hybrid DFT (HSE06) gives an ordered BaAgAs₀.₅Sb₀.₅(11-20) slab (space group P-6m2) (film 9.4 angstroms in thickness) a calculated band-gap energy of 1.03 eV. hybrid DFT (HSE06) predicts that NbIr intermetallic (space group P4/mmm) has an electronic DOS in a window of about ±0.2 eV centered on the Fermi energy of 0.652 states/eV per atom and a ⟨v_F⟩ of 7.420 10⁵ m/s. DFT-PBEsol predicts that an ordered In₀.₂₅Ga₀.₇₅P₀.₇₅As₀.₂₅(11-20) slab (space group R3m) (film 5.9 angstroms in thickness) has a VBM depth below vacuum of 5.28 eV. DFT (r2SCAN) predicts that a neutral Ta-on-V antisite in ZrTaV2Ge2 (space group P4mm) (24-atom cell) has an electronic DOS in a window of about ±0.4 eV centered on the Fermi energy of 0.433 states/eV per atom. DFT (r2SCAN) predicts that the Si_Sn defect (next to 1 Bi and 5 Sb) in Sn₅BiSb₄ (tin bismuth antimonide) (space group Fmmm) (1 out of 15) has an energy of substitution of 0.87 eV. DFT (r2SCAN) gives a neutral Sc interstitial in Sc3As2Te (space group I4/mmm) (30-atom cell) an electronic DOS in a window of about ±0.4 eV centered on the Fermi energy of 0.526 states/eV per atom. DFT (r2SCAN) predicts that a Ti₂Hf₃C₂N₃(010) slab (space group Imm2) (film 8.9 angstroms in thickness) has a work function Φ of 2.76 eV. MS-PBEl gives In₃As₂Sb (space group Cmc2₁) a calculated HOMO-LUMO energy gap ΔE_HL of 0.000 eV.